HSE06 gives Au4InTlK2I8 (P222) a mean distance from In to its 14 nearest neighbours of 4.122 Å.